Calculated properties

Formula  Symmetry  Functional  Remark  Result
LiTi₂O₄  P-1, triclinic  r2SCAN+U  the magnetic order is undecided  largest atomic moment 0.61 μB; magnetisation 0.00 T; lead of parallel spins over the best other order -1 meV per magnetic atom
Y2In  P63/mmc  DFT (r2SCAN)  -  largest atomic moment 0.35 μB; magnetisation 0.12 T; size of the spin polarisation at Fermi level 77 %; lead of parallel spins over the best other order 10 meV per magnetic atom
monoclinic GdNbO₄  -  DFT (r2SCAN)  -  largest atomic moment 6.88 μB; magnetisation 0.00 T; lead of parallel spins over the best other order -1 meV per magnetic atom
U₂Co₃Si  P6₃/mmc, hexagonal  DFT (r2SCAN)  -  largest atomic moment 0.90 μB; magnetisation 0.00 T; size of the spin polarisation at Fermi level 0.00 %
MgIrF₆  R-3, rhombohedral  DFT (r2SCAN)  the magnetic order is undecided  largest atomic moment 0.52 μB; magnetisation 0.12 T; lead of parallel spins over the best other order 0.0 meV per magnetic atom
Ti₂Co₅BeB₂  P4/mbm, tetragonal  DFT (r2SCAN)  -  largest atomic moment 0.55 μB; magnetisation 0.00 T; size of the spin polarisation at Fermi level 0.00 %; lead of parallel spins over the best other order -9 meV per magnetic atom
CrCd₁₂As₂₃  P1, triclinic  r2SCAN+rVV10  -  largest atomic moment 3.59 μB; magnetisation 0.00 T; size of the spin polarisation at Fermi level 0.00 %; lead of parallel spins over the best other order -5 meV per magnetic atom
Ta2VO6  P42/mnm  DFT (PBEsol)  -  largest atomic moment 1.77 μB; magnetisation 0.00 T; lead of parallel spins over the best other order -50 meV per magnetic atom
AuHf8Zr7O32  P1  PBE0  the magnetic order is undecided  largest atomic moment 0.46 μB; magnetisation 0.02 T
LaYTi2O6  Pmc21  r2SCAN+U  -  largest atomic moment 0.66 μB; magnetisation 0.00 T; lead of parallel spins over the best other order -3 meV per magnetic atom
V₁₂Ge₃P  Pmmm, orthorhombic  DFT (r2SCAN)  the magnetic order is undecided  largest atomic moment 0.07 μB; magnetisation 0.04 T; size of the spin polarisation at Fermi level 16 %; lead of parallel spins over the best other order 0.0 meV per magnetic atom
CaMgSb  P4/nmm, tetragonal  r2SCAN+rVV10  the magnetic order is undecided  largest atomic moment 0.20 μB; magnetisation 0.13 T; size of the spin polarisation at Fermi level 27 %